Calculated properties

compound; symmetry; system; functional; remark; result
(11-20) AgAu surface; R-3m, #166; 4.4 Å film; revPBE; doubtful; average DOS within approximately ±0.2 eV of the Fermi level 0.297 states/eV per atom
(0001) In3Ni2 surface; P-3m1, #164; 15.7 Å film; AM05; -; work function 4.17 eV
MoWS2Se2; Cm, #8; nanosheet, 2 layers; DFT-LDA; doubtful; VBM depth below vacuum 5.33 eV
SnSSe; P6_3mc, #186; nanosheet, 1 layer; rev-vdW-DF2; doubtful; conduction band minimum below the vacuum level 5.66 eV
NaS; P31m, #157; neutral interstitial sodium, 36-atom cell, S-rich; DFT (PBE); doubtful; formation energy E_f 1.78 eV
(110) tetragonal WSi2 surface; I4/mmm, #139; 15.9 Å film; DFT (PBEsol); -; "mean nearest-neighbour (NN) spacing 2.548 Å; geometric slab thickness excluding atomic radii 13.66 Å; minimum interatomic distance 2.490 Å"
TaNbTe8; P422; -; DFT (PBE); -; "volumetric mass density 7.063 g/cm³; mean nearest-neighbour (NN) spacing 2.900 Å; a 6.628 Å; c 6.929 Å; mean Nb–neighbor distance (8 nearest neighbors) 2.901 Å; mean Ta–neighbor distance (8 nearest neighbors) 2.900 Å"
(0001) hcp Ag surface; -; 7.3 Å film; DFT (PBE); doubtful; average DOS within approximately ±0.2 eV of the Fermi level 0.310 states/eV per atom
MgZnO2; P4/mmm; neutral Mg-on-Zn antisite, under -0.75% of biaxial strain in the (001) plane, 32-atom cell, from the pure elements; DFT (r2SCAN); doubtful: it includes the strain energy of another functional's geometry; formation energy E_f -2.97 eV
InBP2; R3m, #160; -; MACE-MPA-0 (machine-learned potential); -; compression modulus 72 GPa
L21 AlRu2Nb; -; -; DFT-LDA; -; average DOS within approximately ±0.4 eV of the Fermi level 0.124 states/eV per atom
rutile VO2; P42/mnm; (100) surface, 9.1 Å film; DFT-LDA; -; average DOS within approximately ±0.2 eV of the Fermi level 0.652 states/eV per atom